When ordered Ga0.5Al15.5Sb19 in R3, #146 is calculated with r2SCAN+rVV10, the heat of formation is -0.18 eV/atom.

We ran r2SCAN meta-GGA on TlLu3V4O16 in P-4m2, #115 and found that its heat of formation is -2.88 eV/atom.

When tetragonal Mg2TiO4 is calculated with GGA-PBEsol, the heat of formation is -2.95 eV/atom. Experiment gives Mg2TiO4 (Fd-3m) a formation enthalpy of -2164 kJ/mol (298 K).

We ran HSE06 hybrid DFT on SrLaPrCo2ThO8 in Cm and found that its heat of formation is -2.88 eV/atom.